First-principles data

We ran GGA-PBEsol on RbCuF6 (R-3) (remark: doubtful: two programs disagree under PBEsol) and found that its electron effective mass is 4.97 m_e. We ran LDA on C2H6Hg2O6S2 (C2/c) (at 4.5 GPa) and found that its electron effective mass is 0.62 m_e. We ran GGA-PBEsol on NaTaO3 (Cmmm) and found that its electron effective mass is 0.48 m_e. When PbH3BrClF (Pnma) (at 2 GPa) is calculated with SOGGA11, the electron effective mass is 2.17 m_e.